Within DFT (r2SCAN), Cd substituting for Al at the Σ7 (321)[-111] symmetric tilt grain boundary in fcc Al (one Cd atom per 0.30 nm² of boundary, pulled along its normal at 0 K with the lateral lattice held, 52-site bicrystal 4.9 Å across at its narrowest with boundaries 14 Å apart, strain counted from the clean bicrystal's length) (remark: not fully relaxed) is found to have a largest void radius at 24% strain (measured to the nearest nucleus) of 3.0 angstrom and a maximum lateral displacement between neighbouring atoms at 24% strain of 2.9 angstrom.